Simulation summary

When the aqueous conversion of [Hg(C2O4)2(H2O)3]²⁻ (octahedral, singlet, ligand bound by 3 carboxyl O) to [Hg(C2O4)2(H2O)3]²⁻ (capped octahedral, singlet, ligand bound by 4 carboxyl O) (ligand, in any protonation state: oxalate) is calculated with ωB97M-V/SMD//B3LYP-D4 with 12 explicit outer waters and a learned potential's vibrations (remark: not checked against measurements; unsure by about 10 kJ/mol), the standard Gibbs free energy change at 25 °C is 23.0 kJ mol⁻¹.

We ran B2GP-PLYP-D3(BJ)//ωB97X-D3(BJ) on gaseous Mg(EtCp)(NH2) (name: amido(ethylcyclopentadienyl)magnesium) (remark: not checked against measurements; the ion is at best metastable) and found that its adiabatic electron affinity EA_ad is -0.06 eV and its anion vertical electron detachment energy (VEDE) is 0.53 eV.

When the aqueous cleavage of the Ti-O bond of TiF3-OSi(OH)3 (a cluster model of a silicate of Ti) by water (3 further explicit waters, in pure water, hydrolysis) is calculated with ωB97M-V/C-PCM//B3LYP-D4 (remark: this method missed its lab check; rough, as its top isn't a saddle; the metal has fewer neighbors than in many solids, so may react far more easily than its film; the metal may hold too few waters; ωB97M-V's barriers on metals are below measured ones; forms with a further bridge, which can be much lower, were left out), the effective activation Gibbs energy at 25 °C (maximum rise above the lowest preceding minimum, reactants included) is 53.5 kJ mol⁻¹ and the per-bond log10 TST rate (rate in s⁻¹) in water alone at T = 25 °C is 3.4.

We ran PBE0-D3(BJ)/SMD//B3LYP-D4 on aqueous-phase scission of the silicon–germanium bond in SiH(GeH3)(SiH3)-GeH3 (a molecular model for SiGe) by the OH⁻ ion (plus 3 explicit H2O, etchant conc. 1 M, proceeding associatively) (remark: this method missed its lab check; the change with temperature is unreliable; ωB97M-V's barriers for Ge and SiGe are far above those from measured etch rates) and found that its log10 of the reaction rate per bond in 1/s from the Eyring equation at 80 °C with 1 M etchant is 2.9.

When Sc on Zr's site next to a vacancy of O in monoclinic ZrO2 [P21/c] (charge 0, spin 1/2, on the O site with 3 Zr at a mean 2.09 Å, about C1 symmetry, nucleus: Zr with 6 O at 2.04 to 2.26 Å, with the most spin) is calculated with DD-PBE0 on HSE06 geometries (remark: hardly checked against measurements for such a metal; much of the isotropic part may be the PAW potential's error; the isotropic part is numerically unsure by about 3 MHz; the orbital term is left out, and may be large; the isotropic part lacks core polarization), the ⁹¹Zr isotropic hyperfine coupling constant is -83.0 MHz.

We ran HSE on interstitial O at the interfaces of SiO2 on both polar surfaces of Al0.25Ga0.75N (0.5 Å into the amorphous SiO2 from interface 2, the N face, (000-1), of Al0.25Ga0.75N against SiO2, bonded to 1 Ga + 1 Si at charge +2, bonded to 1 Ga + 1 Si at charge -2) (remark: one site in one model; a metastable level; includes a wider rearrangement of the stack; an unsure charge correction; its depth differs with its charge; this method missed its lab check; includes rebonding) and found that its vertical charge transition level above the Al0.25Ga0.75N VBM (charge -1 → -2) is 3.82 eV, its ionic relaxation energy in charge state -2 after a vertical transition from charge state -1 is 2.80 eV and its ΔQ (-1/-2) is 14.6 amu^½ Å.

When gas-phase O-atom elimination from WOCl4(py), leaving WCl4(py) (py: pyridine) is calculated with r²SCAN-D4//ωB97X-D3(BJ) (remark: not checked against measurements), the bond dissociation energy at 0 K is 6.09 eV.

When Mg at the Σ = 9 (114)[1-10] symmetric tilt grain boundary in bcc W (substitutional solute on the W site, 1.17 atoms nm⁻²) is calculated with r²SCAN, the shortest Mg–W interatomic distance is 2.82 angstrom, the Bader charge q_B of the Mg impurity is 1.60 e and the solute-induced expansion normal to the boundary (relative to the clean boundary) is 0.03 angstrom.

When a single N adatom on Rh(110) is calculated with r²SCAN+rVV10 (remark: this method missed its lab check on barriers; the slab's magnetism may be an artefact), the E_d (hopping, easiest direction) is 0.538 eV.

We ran r²SCAN+rVV10 on a Ta_{i} center in ZnMgSe2 [P-4m2] (atomically ordered alloy) (remark: the spin is unsure; a lower state may be missing) and found that its μ_Ta in the PAW sphere at defect charge state q = +3 is 1.26 μB, its μ_Ta in the PAW sphere at defect charge state q = +2 is 1.74 μB, its μ_Ta in the PAW sphere at defect charge state q = +1 is 1.27 μB and its μ_Ta in the PAW sphere at defect charge state q = 0 is 0.55 μB.

We ran r²SCAN on the (K_{i} + Al_{Si}) complex in alpha-quartz SiO2 [P3221] (most stable configuration of each charge state) (remark: the supercell may bias an open shell's anisotropy; depends on the cell's size; not checked against measurements) and found that its change in formation energy per unit tensile biaxial strain in the (001) plane for charge state +1 with the Fermi level at the valence band maximum is -209 meV/%, its strain derivative of the defect formation energy for uniaxial stress along [100] (tensile strain positive), charge state +1, E_F at the VBM, minimum over defect orientations is -123 meV/% and its max. dE_f/dε over orientations (uniaxial stress ∥ [100], tensile ε > 0, q = +1, E_F = E_VBM) is -25 meV/%.

When CHCHCHCHCH* on Pt(111) is calculated with optB88-vdW//rev-vdW-DF2 (remark: the same calculation in rev-vdW-DF2 missed its lab check), the formation energy ΔE_f with respect to gaseous CH4 and H2 is 4.47 eV.

When one He atom in amorphous La2O3 (at one cell's lowest site, centred 0.63 Å from the nearest atom of the undisturbed glass, closest contact He to La 2.69 Å, at rest) is calculated with r²SCAN+rVV10 (remark: a learned potential made the glass; bonds of the glass change; counted from a lower form of the glass), the guest harm. vib. freq. (highest, glass fixed) is 360 cm⁻¹, the rigid-host harmonic frequency ω of guest mode 2 (in descending order of frequency) is 250 cm⁻¹ and the 3rd highest harmonic frequency from the guest-only partial Hessian is 140 cm⁻¹.

We ran r²SCAN+rVV10 on the reaction Ge-Se + CH3OH → Ge-OCH3 + H-Se of one molecule with one Ge-Se bond in a-GeSe (at one 2.41 Å bond picked for a low transition state and for a low product, with the attacked Ge bonded to 1 Se and 3 Ge, and the leaving Se to 2 Ge at an angle of 113° to the bond) (remark: this method missed its lab check on reaction energies; a learned potential made the glass; the attacked bond doesn't fully break) and found that its ΔG_rxn (25 °C, each gas at 1 bar) is 0.86 eV, its ΔG_rxn (400 °C, each gas at 1 bar) is 1.46 eV and its ΔG_rxn (900 °C, each gas at 1 bar) is 2.19 eV.

We ran DFT-LDA on the perovskite compound GdScO3 ((110) thin film at a biaxial misfit strain of -2%, Pnma symmetry, a ≤ b in pseudocubic notation) (remark: the same calculation in r2SCAN+rVV10 missed its lab check; r2SCAN+rVV10 missed a lab check of how strain shifts anatase's soft mode) and found that its soft-mode frequency (E ∥ a) is 173 cm⁻¹, its soft-mode frequency ω_s in the b direction is 173 cm⁻¹, its soft-mode frequency (E ∥ c) is 136 cm⁻¹, its soft-mode share of the a-axis lattice permittivity is 0.28, its Δε_soft/ε_ion along b is 0.28 and its relative weight of the soft mode in the phonon part of the permittivity (E ∥ c) is 0.62.

When a Si vacancy (charge +2; 5.3 Å into the 4H-SiC from the interface; nearest its centre are C at 0.5 Å, C at 1.6 Å and C at 1.6 Å) in a stack of 4H-SiC(11-20) with an overlayer of SiO2 is calculated with PBEsol on HSE06 geometries (remark: atoms' shifts narrowly missed their lab check; one small model of the interface; atoms move off their sites), the defect-induced Si 2p BE shift without final-state effects (mean of 2 atoms 3.1 Å from the defect center, lower signed value of the 2 site types there) is 0.75 eV, the defect-induced Si 2p XPS binding energy shift in the initial-state approximation, averaged over the 2 atoms forming the higher-valued of 2 sets located 3.1 Å from the center of the defect is 0.88 eV, the defect-induced Si 2p BE shift without final-state effects (mean of 3 atoms 3.2 Å from the defect center) is 1.26 eV and the defect-induced initial-state ΔE_B(C 1s) for one atom at a distance of 3.5 Å from the defect center is 1.09 eV.

We ran r²SCAN+rVV10 on an O vacancy near the interface of GeO2 on Ge(001) (2.1 Å into the amorphous GeO2 from interface 1, total charge 0, reaction: Ge-Ge + H2O → Ge-OH + H-Ge) (remark: one path at one site in one model; not checked against measurements) and found that its forward activation energy is 1.55 eV, its reverse barrier is 0.76 eV and its energy change of the reaction (products minus reactants) is 0.79 eV.

When a Ta_{Hf} center in o-HfO2 [Pca21] (charge -2, spin 1/2, about C1 symmetry, nucleus: O with 1 Ta at 2.06 Å and 2 Hf at 2.12 to 2.13 Å, 2.06 Å from the atom with the most spin) is calculated with r²SCAN on HSE06 geometries (remark: this charge is never the stable one; the electron may be partly the host's own), the ¹⁷O quadrupolar coupling constant C_Q is 2.21 MHz and the local spin population from Voronoi analysis is 0.041 electrons.

We ran DD-PBE0 on HSE06 geometries on the (Ca_{Ga} + B_{Ga}) complex in hexagonal GaN (charge 0, spin 1/2, about Cs symmetry, nucleus: Ca with 4 N at 2.22 to 2.29 Å, part of the defect, 3.14 Å from the atom with the most spin) and found that its C_Q(⁴³Ca) is -1.74 MHz and its local spin population from Voronoi analysis is 0.000 electrons.

When the band of the C-H stretch of CH bonded to two C and N (2 modes per cell) at the reacting site after the step SiH3(NiPr2) → SiH3* + NiPr2* on bare Mo(110) surface (1.1 nm² surface cell) is calculated with GGA-PBEsol (remark: the product may have lower forms), the average length of the stretching bonds is 1.141 angstrom.

When a 5-atom Mg cluster on bare InP(110) (lowest form found, unreacted with the surface) is calculated with GGA-PBEsol (remark: the same calculation in r2SCAN+rVV10 missed its lab check; the intact adatom is only metastable; a larger cell may hold a lower, longer shape; the flat form isn't level), the energy gain per atom on clustering of isolated adatoms (positive if clustering is favourable) is -0.04 eV.

We ran rev-vdW-DF2 on the reaction Sc(Me-amd)3* → Sc(CH3NC(CH3)NCH2)(Me-amd)2* + H* on Al/Sc-terminated Al3Sc(111) precovered with 2.0 Me-amd per nm² (2.03 nm² cell, Me-amd: N,N'-dimethylacetamidinate) (remark: this method missed its lab check on clean surfaces' barriers; the layer rearranges into a higher form than its reference, and a lower one may exist; any barrier to entering the layer is left out) and found that its transition-state energy referenced to the vapour-phase reactant is 0.22 eV.

When the conversion of adsorbed N2O to adsorbed NO plus adsorbed nitrogen on Ru(0001) covered beforehand by 1.3 DMPD per nm² (1.59 nm² cell, dmpd: 2,4-dimethylpentadienyl) is calculated with rev-vdW-DF2 (remark: this method missed its lab check on clean surfaces' barriers), the activation energy from the adsorbed reactant is 0.19 eV, the reverse barrier referenced to the products adsorbed separately is 2.30 eV and the transition-state energy referenced to the vapour-phase reactant is -1.31 eV.

When F at the Σ9 (114)[1-10] symmetric tilt grain boundary in fcc Ir (substitutional solute on the Ir site, 3.19 atoms nm⁻²) is calculated with r²SCAN + Landauer transport (remark: this method missed its lab check on pure metals' clean boundaries; a lower structure may exist; may not be converged), the solute-induced increase in specific grain boundary resistance is 0.179 fΩ m², the RA product is 0.729 fΩ m², the average reflection probability R is 59.9 % and the specific Landauer conductance (per unit area) is 0.8220 ×10¹⁵ S/m².

We ran HSE06 on r²SCAN geometries on an O atom (of a hydroxyl; neighbours In at 2.14 Å (which has 6 O), In at 2.16 Å (5 O); H at 0.991 Å; 0.99 Å from the defect) at interstitial H (charge -1; as a hydroxyl; nearest metals Ga at 2.4 Å, In at 2.4 Å, In at 2.5 Å, In at 2.7 Å and In at 3.5 Å) in amorphous oxide of In and Ga in the atomic ratio 3:1 (remark: such values missed their lab check; a learned potential made the glass; metals trap two of the electrons, and in HSE06 such forms are almost never as stable as charge +1; includes a lasting rearrangement of the glass; the sign means little, as η is near 1) and found that its electric quadrupole coupling constant C_Q of the O-17 nucleus is 4.63 MHz and its EFG asymmetry parameter η is 0.98.

We ran rev-vdW-DF2 on TiCpCl3 adsorbed on Al-terminated Al3Ti(110) precovered with 2.9 CH3CH(CH2)CH3 per nm² (supercell area of 1.4 nm²) (remark: the program warned about an electronic state; the search may have missed a lower arrangement of the layer) and found that its d(Cl_ads–Al_surf), shortest is 2.49 angstrom, its length of the longest Ti-C bond within the adsorbed species is 2.36 angstrom, its longest C–C bond in the adsorbed species is 1.43 angstrom and its length of the longest Ti-Cl bond within the adsorbed species is 2.36 angstrom.

We ran BEEF-vdW on rev-vdW-DF2 geometries on an ordered monolayer of the carboxylic acid C7H6O2 (R-COOH → RCOO* + ½ H2, R = phenyl) on pristine Nb(110) (remark: this kind of calculation missed its lab check; at one density or more, a carboxylate has bent over, and binds through its carbon too) and found that its optimal packing density among 3.72, 4.34 and 5.21 (lowest energy per molecule) is 4.34 molecules/nm².

We ran RPBE ΔSCF on r²SCAN+rVV10 geometries on a Mo atom (bonded to 6 C, and to 2 Ta of the surface) of intact adsorbed Mo(CO)6 on pristine Ta(110) (at a coverage of 0.81/nm²) (remark: not checked against measurements; less sure for a transition metal in a compound) and found that its Mo 3d5/2 core-level shift vs. Mo bonded to 6 C in gaseous molybdenum hexacarbonyl (adsorbate-free surface work function added) is -1.96 eV.

We ran r²SCAN on a suspended (0001)-oriented film, 0.72 nm in thickness, of TaN [P-6m2] (5 atomic layers, Ta-terminated on both sides, ordered H adlayer of 6.7 atoms/nm² on the top surface, T = 300 K, transport along [11-20]) (remark: not checked against measurements; magnetic here, unlike the bulk, perhaps spuriously; functionals differ widely on its moments; not relaxed again in its lowest spin state; another spin state competes) and found that its ballistic conductance per unit width for a Fermi level shift of -0.2 eV is 5.49 G₀/nm, its ballistic conductance per unit width for a Fermi level shift of -0.1 eV is 4.74 G₀/nm, its ballistic conductance per unit width for a Fermi level shift of +0.1 eV is 3.00 G₀/nm and its ballistic conductance per unit width for a Fermi level shift of +0.2 eV is 2.57 G₀/nm.

When a free-standing wurtzite (P6_3mc) ZnO(0001) slab with 6 cation layers (adsorption of NH2⁻ at the positive polar face and H⁺ at the opposite face, each at an areal density of 2 per 36 Å², 2×2 cell) is calculated with r²SCAN on r²SCAN+rVV10 geometries (remark: not checked against measurements; the bare film is only metastable), the energy of reaction of the pristine film with NH3, per charge pair formed on its faces (negative if exothermic) is -2.706 eV.

We ran RPBE//r²SCAN+rVV10 on initially bare tetragonal SrTiO3(001), TiO2-ended, after adsorbing 14.9 HCl per nm² (1.21 nm² cell) (remark: a rebuilt layer, which a real surface needn't reach) and found that its change in the vacuum level from the unmodified surface, with potentials aligned deep in the slab is 2.48 eV.

When the aqueous cleavage of the Si-Si bond of SiH(SiH3)2-SiH3 (a cluster model of silicon) by HF2⁻ (1 further explicit water, etchant at 1 mol/L, associative path) is calculated with ωB97M-V/SMD//B3LYP-D4 (remark: this method missed its lab check; the change with temperature is unreliable; rough, as its top isn't a saddle; with so few waters the barrier may be far off), the effective activation Gibbs energy at 80 °C (maximum rise above the lowest preceding minimum, reactants included) is 124.1 kJ mol⁻¹ and the log10 of the reaction rate per bond in 1/s from the Eyring equation at 80 °C with 1 M etchant is -5.5.